Simulation summary

transition-state theory on optB88-vdW//r²SCAN+rVV10 run on amorphous SiO2 film surface with an areal OH density of 4.1/nm², reaction PhSH → SPh* + H* (by S-H scission, opening one of the surface's Si-O bonds; PhSH = benzenethiol), 1.45 nm² cell, gas at 10 Pa (remark: r2SCAN+rVV10 missed its lab check on sticking probabilities; one patch of a glass that a learned potential made; the slab has a lower form; with estimated vibrations) finished: log10 of the first-order rate constant for reaction of the adsorbed species, in s⁻¹, at 250 °C = -3.9
r²SCAN on PBEsol geometries run on Ru in P63/mmc, Mg on Ru's site at the basal ⟨a⟩ edge dislocation, Burgers vector 1/3⟨11-20⟩, line along ⟨1-100⟩, glide plane (0001), one defect per 9.3 Å of line (remark: this method missed its lab check in other metals) finished: defect–dislocation interaction energy, with attraction counted as positive = 1.72 eV
PBEsol (partly with r²SCAN force constants) + T-matrix and Boltzmann transport run on beta-silicon carbide, Fe interstitial defect, charge +2, no free-carrier scattering (remark: the same calculation in r2SCAN missed its lab check on dopants that give free carriers; the defect's scattering is probably a little low; may not be converged in the phonon mesh) finished: lattice contribution to the thermal conductivity at 300 K with 1 × 10¹⁷ defects per cm³ = 482 W/m-K, phononic thermal conductivity at 300 K with 1 × 10¹⁸ defects per cubic centimeter = 475 W/m-K, lattice thermal conductivity at 300 K for a defect concentration of 1 × 10¹⁹ cm⁻³ = 417 W/m-K, κph (T = 300 K, N_def = 1 × 10²⁰ cm⁻³) = 238 W/m-K, phonon thermal conductivity at 300 K and a defect density of 1 × 10²¹ cm⁻³ = 91.9 W/m-K
transition-state theory on optB88-vdW//r²SCAN+rVV10 run on clean TiN(100) surface, reaction SiMe3(NMe2) → C5H14NSi* + H* (by C-H scission, with the H going to the surface's N; SiMe3(NMe2) = (dimethylamino)trimethylsilane), 1.16 nm² cell, gas at 10 Pa (remark: r2SCAN+rVV10 missed its lab check on sticking probabilities; with estimated vibrations) finished: log10 of the first-order rate constant for reaction of the adsorbed species, in s⁻¹, at 250 °C = 2.4